Q: What does detailed balance with unit sticking on optB88-vdW//rev-vdW-DF2 give for Al(N(CH3)2)Br2 adsorbed on Al-terminated Al3Ta(110) (remark: the same calculation in rev-vdW-DF2 missed its lab check on binding energies)?
A: The log10 of the desorption rate constant in s⁻¹ (200 °C) is -10.8, the log10 of the desorption rate constant in s⁻¹ (300 °C) is -5.7 and the log10 of the desorption rate constant in s⁻¹ (400 °C) is -2.2.

Q: What does detailed balance with unit sticking on RPBE//rev-vdW-DF2 give for Mo(321) with adsorbed Al(CH3)F2 (remark: the same calculation in rev-vdW-DF2 missed its lab check on binding energies)?
A: The log10 of the desorption rate constant in s⁻¹ (200 °C) is 1.2, the log10 of the desorption rate constant in s⁻¹ (300 °C) is 4.0 and the log10 of the desorption rate constant in s⁻¹ (400 °C) is 5.9.

Task: estimate the detailed balance with unit sticking on RPBE//rev-vdW-DF2 result for adsorbed MoCl5 on the Mo–Si-terminated t-MoSi2(110) surface (t = tetragonal) (remark: the same calculation in rev-vdW-DF2 missed its lab check on binding energies).
Answer: log10 of the desorption rate constant in s⁻¹ (200 °C) -21.1, log10 of the desorption rate constant in s⁻¹ (300 °C) -14.3 and log10 of the desorption rate constant in s⁻¹ (400 °C) -9.4

Task: estimate the detailed balance with unit sticking on RPBE//rev-vdW-DF2 result for atomic F adsorbed on Si-terminated C54-TiSi2(111) (remark: the same calculation in rev-vdW-DF2 missed its lab check on binding energies).
Answer: log10 of the desorption rate constant in s⁻¹ (200 °C) -34.9, log10 of the desorption rate constant in s⁻¹ (300 °C) -26.3 and log10 of the desorption rate constant in s⁻¹ (400 °C) -20.3

Q: What does detailed balance with unit sticking on r2SCAN+rVV10//rev-vdW-DF2 give for Ir(111) with adsorbed CH3CH2I (remark: the same calculation in rev-vdW-DF2 missed its lab check on binding energies)?
A: The log10 of the desorption rate constant in s⁻¹ (200 °C) is 1.7, the log10 of the desorption rate constant in s⁻¹ (300 °C) is 4.2 and the log10 of the desorption rate constant in s⁻¹ (400 °C) is 5.9.

Task: estimate the detailed balance with unit sticking on optB88-vdW//rev-vdW-DF2 result for Ru(0001) with adsorbed SiF3CH3 (remark: the same calculation in rev-vdW-DF2 missed its lab check on binding energies).
Answer: log10 of the desorption rate constant in s⁻¹ (200 °C) 11.6, log10 of the desorption rate constant in s⁻¹ (300 °C) 12.2 and log10 of the desorption rate constant in s⁻¹ (400 °C) 12.5

Task: estimate the detailed balance with unit sticking on rev-vdW-DF2 result for SiI3CH2CHCH2 adsorbed on the Ni/Si-terminated NiSi(111) surface (remark: this method missed its lab check on binding energies).
Answer: log10 of the desorption rate constant in s⁻¹ (200 °C) 0.3, log10 of the desorption rate constant in s⁻¹ (300 °C) 3.7 and log10 of the desorption rate constant in s⁻¹ (400 °C) 6.1

Q: What does detailed balance with unit sticking on RPBE//rev-vdW-DF2 give for AlF adsorbed on the Al/Ni-terminated NiAl(110) surface (remark: the same calculation in rev-vdW-DF2 missed its lab check on binding energies)?
A: The log10 of the desorption rate constant in s⁻¹ (200 °C) is -3.9, the log10 of the desorption rate constant in s⁻¹ (300 °C) is -0.5 and the log10 of the desorption rate constant in s⁻¹ (400 °C) is 1.8.

Task: estimate the detailed balance with unit sticking on rev-vdW-DF2 result for CO on Si-terminated TaSi2(10-12) (remark: this method missed its lab check on binding energies).
Answer: log10 of the desorption rate constant in s⁻¹ (200 °C) 1.2, log10 of the desorption rate constant in s⁻¹ (300 °C) 3.7 and log10 of the desorption rate constant in s⁻¹ (400 °C) 5.4

Task: estimate the detailed balance with unit sticking on r2SCAN+rVV10//rev-vdW-DF2 result for tmeda adsorbed on Co(0001) (tmeda: tetramethylethylenediamine) (remark: the same calculation in rev-vdW-DF2 missed its lab check on binding energies).
Answer: log10 of the desorption rate constant in s⁻¹ (200 °C) 0.8, log10 of the desorption rate constant in s⁻¹ (300 °C) 3.9 and log10 of the desorption rate constant in s⁻¹ (400 °C) 6.1

Task: estimate the detailed balance with unit sticking on rev-vdW-DF2 result for Rh(111) with adsorbed CH3CH2NHCH3 (remark: this method missed its lab check on binding energies).
Answer: log10 of the desorption rate constant in s⁻¹ (200 °C) 2.9, log10 of the desorption rate constant in s⁻¹ (300 °C) 5.4 and log10 of the desorption rate constant in s⁻¹ (400 °C) 7.1

Task: estimate the detailed balance with unit sticking on RPBE//rev-vdW-DF2 result for Pt(111) with adsorbed NHNH (remark: the same calculation in rev-vdW-DF2 missed its lab check on binding energies).
Answer: log10 of the desorption rate constant in s⁻¹ (200 °C) 11.5, log10 of the desorption rate constant in s⁻¹ (300 °C) 12.5 and log10 of the desorption rate constant in s⁻¹ (400 °C) 13.2

Q: What does detailed balance with unit sticking on optB88-vdW//rev-vdW-DF2 give for CuCl adsorbed on θ-CuAl2(001) with Al termination (remark: the same calculation in rev-vdW-DF2 missed its lab check on binding energies; some starts fell apart, so it may be short-lived)?
A: The log10 of the desorption rate constant in s⁻¹ (200 °C) is -18.9, the log10 of the desorption rate constant in s⁻¹ (300 °C) is -12.8 and the log10 of the desorption rate constant in s⁻¹ (400 °C) is -8.6.